{"compound": "PbGeO2", "space_group": "P4/nmm", "method": "rev-vdW-DF2", "mass density [g/cc]": 7.345, "average nearest-neighbor distance ⟨d_NN⟩ [Å]": 2.178, "lattice parameter a [Å]": 3.804, "unit-cell parameter c [Å]": 9.744, "average of the 4 shortest interatomic distances from the Pb site [Å]": 2.295}
{"compound": "Al₃P₂Sb", "space_group": "P3m1, No. 156", "method": "LDA", "C44 [GPa]": 33.40, "Poisson's ratio (Voigt–Reuss–Hill average)": 0.276, "empirically estimated Vickers hardness [GPa]": 5.926, "polycrystalline longitudinal elastic wave velocity v_l [km/s]": 6.278, "speed of sound (shear waves, polycrystal) [km/s]": 3.494, "θ_D^el [K]": 408.6}
{"compound": "Mg₂ZrSiO₆", "space_group": "R3, No. 146", "method": "r2SCAN+rVV10", "cell volume per atom [Å^3/atom]": 10}
{"compound": "CoNiGe₄", "space_group": "R3̄m, No. 166", "method": "PW91", "computed VBM–CBM gap [eV]": 0.0}
{"compound": "ZrSiC₂", "space_group": "P6₃mc, No. 186", "method": "GGA-PBE", "cell volume per atom [Å^3/atom]": 14}
{"compound": "NbMo₂", "space_group": "Fmmm, No. 69", "method": "PET-MAD-S 1.6 (machine-learned potential)", "remark": "without LO-TO splitting", "highest-frequency Γ mode without LO–TO splitting [1/cm]": 209}
{"compound": "zinc gallium selenide", "space_group": "I4̄, No. 82", "system": "lattice fixed to that of ZnIn₂Se₄", "method": "HSE06@PBE", "computed VBM–CBM gap [eV]": 1.8, "observed": "unstrained ZnGa2Se4 (defect chalcopyrite, I-4): band gap 2.2 eV (298 K, approximate)"}
{"compound": "HfPtSe₄", "system": "freestanding sheet", "method": "PET-OMat-S (machine-learned potential)", "formation energy from the elements [eV/atom]": -0.8}
{"compound": "Pb₄Zn₂SeTe₅", "space_group": "Pm, No. 6", "method": "PET-MAD-S 1.6 (machine-learned potential)", "formation energy from the elements [eV/atom]": -0.5}
{"compound": "MoZr₂N₃", "space_group": "P3̄m1, No. 164", "method": "SevenNet-l3i5 (machine-learned potential)", "isotropic shear modulus μ (Hill approximation) [GPa]": 69.27, "Young's modulus (Voigt–Reuss–Hill average) [GPa]": 191.9, "C11 [GPa]": 384.7, "C12 [GPa]": 234.5, "C13 [GPa]": 242.3, "C33 [GPa]": 315.6}
{"compound": "In₂NP", "space_group": "R3̄m, No. 166", "method": "GGA-PBEsol", "N(E) within ~0.2 eV of E_F [states/eV per atom]": 0.282, "Fermi velocity averaged over the Fermi surface [10⁵ m/s]": 7.010}
{"compound": "VNb₅N₆", "space_group": "P6̄m2, No. 187", "method": "PET-OMat-S (machine-learned potential)", "lowest Γ-point phonon frequency excluding acoustic modes (imaginary reported as negative) [1/cm]": 76.80}
{"compound": "cubic SrTiO3", "space_group": "Pm-3m", "method": "SevenNet-l3i5+D3(BJ) (machine-learned potential)", "formation energy from the elements [eV/atom]": -3.2, "observed": "formation enthalpy -398.9 kcal/mol"}
{"compound": "Ni₂SeO", "space_group": "P4/mmm, No. 123", "system": "external pressure of 2.5 GPa", "method": "LAK", "N(E) within ~0.2 eV of E_F [states/eV per atom]": 0.245, "Fermi velocity averaged over the Fermi surface [10⁵ m/s]": 5.362, "electron spin polarization in an energy window around E_F [%]": -37.51, "maximum local spin moment [μB]": 1.591}
{"compound": "MnCoB₈", "space_group": "P2/m, No. 10", "system": "(001) in-plane biaxial strain of -1.5%", "method": "GGA-PBE", "lattice parameter a [Å]": 4.543, "b-axis lattice constant [Å]": 2.905, "unit-cell parameter c [Å]": 5.360, "mass density [g/cc]": 4.704, "average nearest-neighbor distance ⟨d_NN⟩ [Å]": 1.778, "distance from manganese to the closest atom in its first coordination shell [Å]": 2.007}
{"compound": "AuTa", "space_group": "P4/mmm, No. 123", "method": "CHGNet 0.3.0 (machine-learned potential)", "lowest Γ-point phonon frequency excluding acoustic modes (imaginary reported as negative) [1/cm]": 69.20}
{"compound": "In₆PAs₂Sb₃", "space_group": "Cm, No. 8", "system": "(100) in-plane biaxial strain of +1%", "method": "GGA-PBE", "N(E) within ~0.4 eV of E_F [states/eV per atom]": 0.443, "total energy per atom referenced to zero strain [meV atom⁻¹]": 0.695, "mean in-plane normal stress in the tension-positive convention [GPa]": 0.775}
{"compound": "MgCdZn₂O₄", "space_group": "P3m1, No. 156", "method": "GGA-PBE", "remark": "doubtful: the gap is so narrow that the bands may be crossed or inverted", "computed smallest direct gap [eV]": 0.130}
{"compound": "B2Te5", "space_group": "I4/m", "method": "GGA-PBEsol", "remark": "doubtful", "static dielectric constant ε_0": 25}
{"compound": "RuIr", "space_group": "P6̄m2, No. 187", "system": "(101̄0) in-plane biaxial strain of +0.5%", "method": "GGA-PBEsol", "unit-cell parameter c [Å]": 4.328, "mass density [g/cc]": 17.68, "average nearest-neighbor distance ⟨d_NN⟩ [Å]": 2.668, "distance from iridium to the closest atom in its first coordination shell [Å]": 2.668, "distance from Ir to its farthest first-shell neighbor [Å]": 2.722, "strain perpendicular to the (101̄0) plane [%]": -0.309}
{"compound": "Cd₄ZnSe₅", "space_group": "I4̄m2, No. 119", "method": "GGA-PBEsol", "computed smallest direct gap [eV]": 0.550}
{"compound": "Pb₅Cl₂Br₈", "space_group": "P4/n, No. 85", "method": "GGA-PBEsol", "isotropic shear modulus μ (Hill approximation) [GPa]": 13.36, "Young's modulus (Voigt–Reuss–Hill average) [GPa]": 35.33, "C11 [GPa]": 62.52, "C12 [GPa]": 30.46, "C13 [GPa]": 22.84}
{"compound": "Ni₂Ti₂N₃F₃", "space_group": "R3, No. 146", "system": "(0001) in-plane biaxial strain of -2%", "method": "GGA-PBE", "remark": "doubtful: the gap is so narrow that the bands may be inverted", "electron effective mass m* [mₑ]": 1.87}
{"compound": "CoNi₂Cu₂", "space_group": "R3m, No. 160", "method": "EAM (force field)", "bulk modulus [GPa]": 150}